DFT results

| Compound | System | Method | Remark | Result |
|---|---|---|---|---|
| the reaction Rh(MeCp)(chd)* → Rh(cyclo[C(CH2)CHCHCHCH])(chd)* + H* on Rh(111) | chd: 1,3-cyclohexadiene | optB88-vdW//rev-vdW-DF2 | the same calculation in rev-vdW-DF2 missed its lab check | activation barrier from the adsorbed reactant 0.45 eV; energy of the transition state relative to the gas-phase reactant -0.92 eV |
| two-atom system of uncharged S and Au in free space | lowest-lying state found, classical elastic scattering, repulsive part of the interaction, vs. relative kinetic energy | scalar-relativistic MP2 | not checked against measurements | momentum-transfer cross section (at 100 eV) 4.06 Å²; momentum-transfer cross section (at 300 eV) 2.60 Å²; momentum-transfer cross section (at 1000 eV) 1.42 Å² |
| gaseous GeMe2(tBu)⁺ | singlet, cation of: (tert-butyl)dimethylgermanium | ωB97X-D3(BJ) | - | Hirshfeld charge on the Ge atom 0.68 e; Hirshfeld charge on each methyl ligand 0.07 e; Hirshfeld charge on the tert-butyl ligand 0.18 e |
| gaseous Rh(OAc)⁻ | quartet, anion of: (acetato)rhodium | ωB97X-D3(BJ) | a ground state's spin is unsure | Rh-O distance (center to ligand) 2.458 Å; O-Rh-O angle 54 degrees |